When Mg at an interstitial site in Si (at the chemical-potential limit giving the lowest formation energy, Δμ(Mg) = -0.31 eV (elemental reference)) is calculated with r²SCAN with HSE06 band edges + a hydrogenic model with r²SCAN's band mass (remark: a lower state may be missing; not checked against measurements), the formation energy with Fermi level at valence band top (charge +1) is 2.09 eV and the formation energy with Fermi level at valence band top (charge 0) is 3.20 eV.

We ran r²SCAN with HSE06 band edges on C at an interstitial site in ferroelectric LiNbO3 (at the chemical-potential limit giving the lowest formation energy, Δμ(C) = 0 eV (elemental reference)) (remark: a lower state may be missing; not checked against measurements) and found that its formation energy with Fermi level at valence band top (charge +2) is -3.29 eV, its formation energy with Fermi level at valence band top (charge +1) is 1.28 eV and its formation energy with Fermi level at valence band top (charge 0) is 4.61 eV.

When Ag incorporated on the Si sublattice in 3C-SiC (No. 216) (optimal growth conditions for doping, Ag at 0 eV and Si at -0.59 eV on a chemical-potential scale where the pure elements are 0) is calculated with r²SCAN with HSE06 band edges (remark: a lower state may be missing; not converged with the cell's size; not checked against measurements), the formation energy with Fermi level at valence band top (charge +1) is 5.76 eV.

When interstitial W in YAG (Y3Al5O12) (Ia-3d) (with the pure elements as reservoirs) is calculated with HSE (remark: a lower state may be missing; a hybrid suits this metal reservoir poorly; not checked against measurements), the formation energy with Fermi level at valence band top (charge 0) is 11.44 eV.

When Pd incorporated on the Ti sublattice in rutile (TiO2) (using elemental reference phases for the atomic chemical potentials) is calculated with HSE (remark: a lower state may be missing; a hybrid suits this metal reservoir poorly; not checked against measurements), the formation energy with Fermi level at valence band top (charge -4) is 19.29 eV.

We ran r²SCAN with HSE06 band edges on Ta incorporated on the Ga sublattice in α-Ga2O3 (No. 167) (optimal growth conditions for doping, Ta at -2.61 eV and Ga at -0.17 eV on a chemical-potential scale where the pure elements are 0) (remark: not checked against measurements) and found that its formation energy with Fermi level at valence band top (charge +2) is -5.98 eV and its formation energy with Fermi level in mid gap is -1.34 eV.

When Se incorporated on the O sublattice in alpha-Al2O3 (optimal growth conditions for doping, Se at 0 eV and O at -3.84 eV on a chemical-potential scale where the pure elements are 0) is calculated with r²SCAN with HSE06 band edges (remark: not checked against measurements), the formation energy with Fermi level at valence band top (charge +1) is 3.19 eV, the formation energy with Fermi level at valence band top (charge 0) is 5.73 eV and the formation energy with Fermi level in mid gap is 5.73 eV.

We ran r²SCAN with HSE06 band edges on In on Hf's site in monoclinic HfO2 (P21/c) (in the growth that favours it most, with chemical potentials relative to the elements of -2.98 eV for In and -9.21 eV for Hf) (remark: not checked against measurements) and found that its formation energy with Fermi level at valence band top (charge +1) is 1.35 eV, its formation energy with Fermi level at valence band top (charge -1) is 2.90 eV, its formation energy with Fermi level at valence band top (charge -3) is 14.43 eV and its formation energy with Fermi level in mid gap is 0.06 eV.

When Bi incorporated on the Ta sublattice in B-Ta2O5 (optimal growth conditions for doping, Bi at -2.35 eV and Ta at -8.07 eV on a chemical-potential scale where the pure elements are 0) is calculated with r²SCAN with HSE06 band edges (remark: not checked against measurements), the formation energy with Fermi level at valence band top (charge +2) is 2.10 eV, the formation energy with Fermi level at valence band top (charge 0) is 2.79 eV, the formation energy with Fermi level at valence band top (charge -1) is 5.27 eV, the formation energy with Fermi level at valence band top (charge -2) is 7.46 eV and the formation energy with Fermi level in mid gap is 2.72 eV.

We ran r²SCAN with HSE06 band edges on In incorporated on the Hf sublattice in ordered Hf0.5Zr0.5O2 (No. 65) (optimal growth conditions for doping, In at -2.98 eV and Hf at -9.21 eV on a chemical-potential scale where the pure elements are 0) (remark: the host itself is unstable; the chemical potentials are unsure; the defect may not keep this charge in a larger cell; not checked against measurements) and found that its formation energy with Fermi level at valence band top (charge -2) is 7.99 eV and its formation energy with Fermi level at valence band top (charge -3) is 13.70 eV.

When Sn incorporated on the Sb sublattice in rhombohedral Sb2Te3 (No. 166) (optimal growth conditions for doping, Sn at -0.58 eV and Sb at -0.33 eV on a chemical-potential scale where the pure elements are 0) is calculated with r²SCAN+rVV10 with HSE06 band edges + a hydrogenic model with r²SCAN's band mass (remark: an unsure finite-size correction; not checked against measurements), the formation energy with Fermi level at valence band top (charge 0) is 0.02 eV.

When Si at an interstitial site in InP (at the chemical-potential limit giving the lowest formation energy, Δμ(Si) = 0 eV (elemental reference)) is calculated with r²SCAN+rVV10 with HSE06 band edges (remark: a lower state may be missing; the defect may not keep this charge in a larger cell; not checked against measurements), the formation energy with Fermi level at valence band top (charge -1) is 6.15 eV.

When Au incorporated on the Zn sublattice in ZnSe (optimal growth conditions for doping, Au at 0 eV and Zn at -1.44 eV on a chemical-potential scale where the pure elements are 0) is calculated with r²SCAN with HSE06 band edges + a polaron self-interaction correction (remark: not checked against measurements), the formation energy with Fermi level at valence band top (charge 0) is 1.16 eV.

We ran r²SCAN with HSE06 band edges on Gd incorporated on the Si sublattice in alpha-quartz SiO2 (optimal growth conditions for doping, Gd at -8.32 eV and Si at -6.86 eV on a chemical-potential scale where the pure elements are 0) (remark: not converged with the cell's size; an unsure finite-size correction; the guest's 4f shell is frozen; not checked against measurements) and found that its formation energy with Fermi level at valence band top (charge +3) is 2.72 eV and its formation energy with Fermi level at valence band top (charge +2) is 2.90 eV.

We ran r²SCAN+rVV10 with HSE06 band edges on Ru incorporated on the Sn sublattice in alpha-SnO (No. 129) (μ_Ru = 0 eV and μ_Sn = 0 eV, referenced to the elements) (remark: an unsure finite-size correction; not checked against measurements) and found that its formation energy with Fermi level at valence band top (charge +1) is 3.23 eV, its formation energy with Fermi level at valence band top (charge 0) is 3.21 eV, its formation energy with Fermi level at valence band top (charge -1) is 4.09 eV, its formation energy with Fermi level at valence band top (charge -2) is 4.62 eV and its formation energy with Fermi level in mid gap is 3.21 eV.

We ran r²SCAN with HSE06 band edges + a polaron self-interaction correction on B incorporated on the Al sublattice in YAl3N4 (No. 8) (ordered alloy, lattice site 2a, coordination shell N ×4 at avg. 1.92 Å, best-case growth for forming this defect, Δμ(B) = -0.43 eV, Δμ(Al) = -0.94 eV w.r.t. the pure elements) (remark: the host itself is unstable; the chemical potentials are unsure; not checked against measurements) and found that its formation energy with Fermi level at valence band top (charge +1) is 0.62 eV.

When a substitutional Br atom in Ge (optimal growth conditions for doping, Br at -1.08 eV and Ge at 0 eV on a chemical-potential scale where the pure elements are 0) is calculated with r²SCAN with HSE06 band edges (remark: an unsure finite-size correction; not converged with the cell's size; not checked against measurements), the formation energy with Fermi level at valence band top (charge -1) is 4.58 eV.

We ran r²SCAN with HSE06 band edges on Ca incorporated on the Al sublattice in AlAs (optimal growth conditions for doping, Ca at -2.56 eV and Al at -1.21 eV on a chemical-potential scale where the pure elements are 0) (remark: not checked against measurements) and found that its formation energy with Fermi level at valence band top (charge +1) is 2.19 eV, its formation energy with Fermi level at valence band top (charge -1) is 2.96 eV and its formation energy with Fermi level in mid gap is 1.91 eV.

When Ga incorporated on the Si sublattice in ordered Ge0.25Si0.75 (No. 115) (at the 2g position of the ordered alloy, a site surrounded by 2 Si and 2 Ge atoms at 2.38 Å on average, under growth where the defect forms most readily, with Ga and Si chemical potentials of 0 and 0 eV relative to their elemental values) is calculated with r²SCAN with HSE06 band edges + a hydrogenic model with r²SCAN's band mass (remark: not checked against measurements), the formation energy with Fermi level at valence band top (charge 0) is 0.78 eV.

We ran r²SCAN with HSE06 band edges on Re on Si's site in Si2ON2 (Cmc21) (in the growth that favours it most, with chemical potentials relative to the elements of 0 eV for Re and -1.69 eV for Si) (remark: an unsure finite-size correction; not checked against measurements) and found that its formation energy with Fermi level at valence band top (charge +3) is 1.46 eV, its formation energy with Fermi level at valence band top (charge -3) is 19.76 eV and its formation energy with Fermi level at valence band top (charge -4) is 26.13 eV.

When C at an interstitial site in tetragonal BaTiO3 (at the chemical-potential limit giving the lowest formation energy, Δμ(C) = 0 eV (elemental reference)) is calculated with r²SCAN with HSE06 band edges (remark: the perfect host is probably unstable at 0 K; a lower state may be missing; not checked against measurements), the formation energy with Fermi level at valence band top (charge +4) is -5.50 eV, the formation energy with Fermi level at valence band top (charge +3) is -2.56 eV, the formation energy with Fermi level at valence band top (charge +2) is -0.10 eV, the formation energy with Fermi level at valence band top (charge +1) is 3.09 eV, the formation energy with Fermi level at valence band top (charge 0) is 5.31 eV and the formation energy with Fermi level at valence band top (charge -1) is 8.19 eV.

We ran r²SCAN+rVV10 with HSE06 band edges + a hydrogenic model with r²SCAN's band mass on interstitial Na in ZnTe (F-43m) (in the growth that favours it most, with chemical potentials relative to the elements of -1.13 eV for Na) (remark: a lower state may be missing; not checked against measurements) and found that its formation energy with Fermi level at valence band top (charge 0) is 2.10 eV.

When C at an interstitial site in ordered Sc0.125Al0.875N (No. 8) (atomically ordered alloy, growth limit most favourable to defect formation, carbon chemical potential of 0 eV measured from the element) is calculated with r²SCAN with HSE06 band edges (remark: a lower state may be missing; not checked against measurements), the formation energy with Fermi level at valence band top (charge +2) is 0.37 eV, the formation energy with Fermi level at valence band top (charge +1) is 2.56 eV, the formation energy with Fermi level at valence band top (charge 0) is 5.34 eV, the formation energy with Fermi level at valence band top (charge -1) is 8.92 eV, the formation energy with Fermi level at valence band top (charge -2) is 13.07 eV and the formation energy with Fermi level at valence band top (charge -3) is 19.36 eV.

We ran r²SCAN with HSE06 band edges on Hf on Sc's site in cubic Sc2O3 (Ia-3) (on the 24d site with 6 O neighbours at a mean 2.12 Å, in the growth that favours it most, with chemical potentials relative to the elements of -0.06 eV for Hf and -1.15 eV for Sc) (remark: not checked against measurements) and found that its formation energy with Fermi level at valence band top (charge +1) is -4.51 eV and its formation energy with Fermi level in mid gap is -1.66 eV.